HSE06//r2SCAN+rVV10 run on 2D MoS2 (one monolayer thick) after uptake of 1.4 H atoms per nm², removal of one surface atom as H2S(g), A = 1.40 nm² per surface cell (remark: not checked against measurements; an upper bound) finished: minimum removal energy over the sites sampled, any ligands coming from the surface = -0.02 eV
r2SCAN ΔSCF on r2SCAN+rVV10 geometries run on hydroxylated (010) surface of β-Ga2O3 with OH densities of 5.8 nm⁻² (terminal) and 5.8 nm⁻² (bridging), F atom (in F5W; bonded to W) of the adsorbed product of the step O-H* + WF6 → O-WF5* + HF, adsorbed at an areal density of 0.73/nm² (remark: its lab check passed, but had no case like this; the product may have lower forms; less sure, as electrons probably drifted into a level that the hole pulls down) finished: EB(F 1s) (adsorbate-free surface E_vac = 0, calibrated to one experimental line) = 690.08 eV
HISS run on oxygen interstitial (O_i) in amorphous In-Ga oxide with In:Ga = 1:1, site hosting a peroxo group at defect charge 0, one O neighboring Ga at 2.00 Å and In at 2.16 Å, its partner three In at 2.22, 2.34 and 2.53 Å, Fermi level at the bottom of the conduction band, with respect to 1/2 O2 (remark: a learned potential made the glass; not checked against measurements, and a related check on crystals missed; a single hole may be bound too weakly; one site in one model; includes a lasting rearrangement of the glass) finished: formation energy of the defect in the -1 charge state = 0.16 eV
r2SCAN ΔSCF on r2SCAN+rVV10 geometries run on (101)-oriented α-cristobalite SiO2 with a single-silanol surface concentration of 4.9 × 10¹⁴ cm⁻², C atom (in C4H10GaO3; bonded to 3 H and C; one of 2 alike) of the adsorbed product of the step O-GaEt2* + O3 → O-GaEt(OOOEt)* (earlier: GaEt3 binds at O-H and loses Et as C2H6), adsorbed at an areal density of 0.61/nm² (remark: not checked against measurements; the product may have lower forms) finished: C 1s XPS chemical shift vs. C bonded to 3 H and one C in gaseous TEGa = -0.27 eV, initial-state part of the C 1s shift (relative to C bonded to 3 H and C in gaseous GaEt3) = 0.22 eV, final-state contribution to the C 1s core-level binding-energy shift relative to C bonded to 3 H and C in gas-phase GaEt3 = -0.49 eV
r2SCAN with HSE06 band edges run on alpha-quartz GeO2, Ag on the Ge site, optimal growth conditions for doping, Ag at 0 eV and Ge at -3.08 eV on a chemical-potential scale where the pure elements are 0 (remark: not converged with the cell's size; not checked against measurements) finished: formation energy in the +3 charge state with the Fermi level at the valence band maximum = 0.18 eV, formation energy in the +2 charge state with the Fermi level at the valence band maximum = 1.84 eV
PW6B95-D3(BJ)//ωB97X-D3(BJ) run on gas-phase ligand exchange InF3 + Si(CH3)3(N(CH3)2) → In(N(CH3)2)F2 + SiF(CH3)3 (remark: not checked against measurements) finished: heat of reaction ΔH at 298 K = -70.8 kJ mol⁻¹
r2SCAN-D4/SMD//B3LYP-D4 run on NH3-facilitated water attack on cluster-modeled SiGe (GeH(OH)2-SiH3) with Ge-Si bond rupture in an aqueous medium, 3 added explicit waters, c(etchant) = 1 mol/L, along the associative path (remark: this method missed its lab check; in ωB97M-V/SMD it lies below a neighboring minimum, so is no barrier from that side) finished: Gibbs free energy of the first transition state (Ge-O bond formation and H transfer) relative to the separated reactants at 25 °C = 35.4 kJ mol⁻¹
PBE0-D3(BJ)//ωB97X-D3(BJ) run on gas-phase reaction Hf(MeCp)2(CH3)2 + cyclo[NHSiH2NHSiH2] → Hf(NHSiH2NHSiH2CH3)(MeCp)2(CH3), second reactant: a molecular model of a silazane ring of two Si; surface modeled: silicon nitride (remark: not checked against measurements; a structure keeps a stray imaginary mode) finished: heat of reaction ΔH at 298 K = -157.6 kJ mol⁻¹
RPBE//rev-vdW-DF2 run on reaction Co(tmeda)Cl2* → CoCl2* + tmeda* on Co/Si-terminated CoSi(100) precovered with 20.5 Co per nm², 1.56 nm² cell, tmeda: tetramethylethylenediamine (remark: may include the slab's own magnetism; an adsorbed state may be short-lived; it may split as it lands; only an estimate, as no saddle converged; the top lies below the separated reactants or products) finished: activation energy (Ea) relative to the adsorbed reactant state = -0.09 eV
TASK on r2SCAN+rVV10 geometries run on HfS2 (P-3m1) with P on 1.04% of the S sites (3.1×10²⁰ cm⁻³), ordered uncharged dopants in a bulk layered crystal, r2SCAN+rVV10-optimized lattice of the undoped material, spin-orbit effects ignored (remark: not checked against measurements) finished: calculated average minority-spin in-gap impurity band energy relative to the VBM = 0.60 eV, calculated bottom of the in-gap minority-spin impurity band, measured from the valence band maximum = 0.58 eV, calculated in-gap IB maximum, E_max − Ev (minority spin) = 0.62 eV, filling fraction of the minority-spin dopant-induced band in the bandgap = 0.0 %, percentage phosphorus character of the dopant-induced in-gap band in the minority spin channel = 37 %, total projected weight on P's neighbors of the in-gap impurity states in the minority spin channel = 20 %
HSE06 ΔSCF run on a-HfO2 on a-InGaZn4O7, O atom (bonded to 1 Ga at 1.84 Å and 3 Zn at 2.01 to 2.13 Å; 3.0 Å from the defect's centre; 4.0 Å into the amorphous InGaZn4O7 from the interface) at an O vacancy with added 2 F (charge 0; 1.3 Å into the amorphous InGaZn4O7 from the interface) in a stack (remark: atoms' shifts narrowly missed their lab check; one small model of the interface) finished: core-level shift (CLS) of O 1s from its mean binding energy inside the pristine (defect-free) amorphous InGaZn4O7 = -0.12 eV
hybrid DFT (HSE06) run on zinc-blende SiC, Fe on the Si site, +2 charge state with 2 unpaired e⁻ (remark: from a small supercell, whose images affect the defect strongly; one k-point may split these falsely by several percent) finished: on-site spring constant k_min of iron in the most compliant direction = 18.9 eV/Å², middle eigenvalue of the on-site force-constant matrix of Fe = 18.9 eV/Å², maximum principal value of the onsite force-constant tensor Φii of the iron atom = 19.1 eV/Å²